When a neutral barium self-interstitial in ordered Ba0.5Sr0.25Ca0.25Se (P2/m) (pure-element reservoirs, 32-atom supercell) is calculated with r2SCAN, the formation energy is 2.73 eV.
We ran r²SCAN+D3(BJ)-ATM on neutral interstitial lithium in RbHg2F5 (Immm) (pure-element reservoirs, 32-atom supercell) and found that its formation energy is -3.18 eV.
We ran HSE06 on a neutral cadmium vacancy (site 3 of 5) in MgCd5S6 (P3m1) (pure-element reservoirs, 48-atom supercell) (remark: doubtful: it includes the strain energy of another functional's geometry) and found that its formation energy is 5.02 eV.
We ran r²SCAN+SOC on a neutral tellurium vacancy (5-fold site) in Hf2InTe4 (P2/m) (pure-element reservoirs, 28-atom supercell) (remark: doubtful: it includes the strain energy of another functional's geometry) and found that its formation energy is 2.08 eV.
When neutral interstitial boron in CuIn (P63/mmc) (24-atom supercell, Cu-rich conditions) is calculated with r2SCAN (remark: doubtful), the formation energy is 1.77 eV.
We ran PET-MAD-S 1.6+D3(BJ) (machine-learned potential) on a neutral tellurium vacancy (site 2 of 2) in ordered WS1.5Te0.5 (P3m1) (pure-element reservoirs, 36-atom supercell) and found that its formation energy is 1.53 eV.
We ran SevenNet-0 (machine-learned potential) on a neutral silver vacancy (site 1 of 3) in ordered BaAg2Ga1.5Al0.5 (C222) (pure-element reservoirs, 30-atom supercell) and found that its formation energy is 0.71 eV.
When a neutral As-on-Sb antisite in In6PAs3Sb2 (P-4m2) (24-atom cell, from the pure elements) is calculated with r²SCAN+D3(BJ)-ATM, the formation energy is -0.40 eV.
When a neutral Au-on-Ag antisite (site 2 of 2) in PdAu12Ag3 (P4/mmm) (32-atom cell, from the pure elements) is calculated with r2SCAN, the formation energy is 0.22 eV.
We ran PBEsol on a neutral tantalum vacancy in TaRuPt2 (P4/mmm) (pure-element reservoirs, 32-atom supercell) and found that its formation energy is 3.68 eV.
We ran r²SCAN+D3(BJ) on a neutral niobium self-interstitial in Nb2MoSe6 (P-1) (pure-element reservoirs, 36-atom supercell) and found that its formation energy is -0.06 eV.
We ran rVV10 on a neutral Al vacancy in NpAl3 (Pm-3m) (32-atom cell, Al-rich) and found that its formation energy is 2.32 eV.
When a neutral nitrogen self-interstitial in Ti4SiN2 (Cmcm) (pure-element reservoirs, 42-atom supercell) is calculated with r2SCAN, the formation energy is -0.68 eV.
When a neutral lanthanum self-interstitial in BaLaBi (I4/mmm) (pure-element reservoirs, 30-atom supercell) is calculated with HSE06 (remark: doubtful: it includes the strain energy of another functional's geometry), the formation energy is 2.01 eV.
We ran LDA on a neutral titanium antisite on the tungsten site in Hf2WTiC4 (R3m) (pure-element reservoirs, 32-atom supercell) (remark: doubtful: it includes the strain energy of another functional's geometry) and found that its formation energy is -2.12 eV.
When a neutral Ir vacancy in Ti2FeIr (Fm-3m) (32-atom cell, from the pure elements) is calculated with r²SCAN+rVV10 (remark: doubtful: it includes the strain energy of another functional's geometry), the formation energy is 3.60 eV.